Computed values

zinc-blende aluminum antimonide (110)/α-SrTa₂O₆(001); r2SCAN+rVV10; W_sep: 0.61 J m-2; shortest distance across the interface: 1.80 Å; interfacial dipole energy: 1.34 eV
orthorhombic nickel monosilicide (011)/orthorhombic antimony selenide (101); r2SCAN+rVV10; shortest distance across the interface: 2.27 Å; interfacial dipole energy: -0.32 eV
cubic cobalt disilicide (110)/monoclinic zinc diarsenide (100); r2SCAN+rVV10 (remark: this method failed a lab check: work of separation); W_sep: 1.25 J m-2
trigonal MgO₂H₂(0001) contacted by orthorhombic Y₃Ge₄(001); r2SCAN+rVV10 with HSE06 band edges (remark: this method failed a lab check: a barrier's change between two metals on one substrate); n-type Schottky barrier height: 1.34 eV; p-type Schottky barrier height: 5.20 eV
monoclinic lutetium niobate (110)/orthorhombic SrCaSi(101) heterojunction; r2SCAN+rVV10 with HSE06 band edges; VBO (LuNbO₄ − SrCaSi): -3.88 eV; CBO (LuNbO₄ − SrCaSi): 0.48 eV
hafnium nitride (110)–niobium(110) interface; r2SCAN+rVV10; W_sep: 3.80 J m-2; metal–substrate work of adhesion W_a (not exceeding 2σ_metal): 3.80 J m-2; wetting angle θ: 58 deg; separation between the metal and substrate slabs: 1.99 Å
single-layer tin diselenide on a tungsten disilicide (110) electrode; r2SCAN+rVV10 with HSE06 band edges (remark: the sheet didn't stay whole; this method failed a lab check: a barrier's change between two contacts, against spectra); n-type Schottky barrier height: -0.152 eV; p-type Schottky barrier height: 1.587 eV
amorphous Al0.6B0.4O1.09N0.27 on 4H-SiC; r2SCAN with hybrid band edges (remark: a learned potential made the glass; this method failed a lab check: barrier for electrons); conduction-edge offset (Al₀.₆B₀.₄O₁.₀₉N₀.₂₇ relative to 4H-SiC): 1.659 eV
F as an interstitial at the interface of C54-TiSi2(010) on Si(001), 0.67×10¹⁴ per cm²; r²SCAN (remark: another sort of site lies lower; the contact is strongly strained; an idealized interface; this method failed its lab check); interface segregation energy E_seg with respect to bulk Si: -1.55 eV; interface segregation energy relative to bulk C54-TiSi₂: -2.11 eV
Pnma Cr3C2(001) on Cmcm ScGe2(010); r2SCAN+rVV10; W_sep: 4.23 J m-2; shortest distance across the interface: 2.47 Å; CPD: -0.26 eV
tetragonal titanium trialuminide (001)/orthorhombic potassium triselenide (010); r2SCAN+rVV10; shortest distance across the interface: 2.48 Å; interfacial dipole energy: 0.33 eV
α-cristobalite-type silica(001)–osmium(0001) interface; r2SCAN+rVV10 with HSE06 band edges; n-type Schottky barrier height: 3.59 eV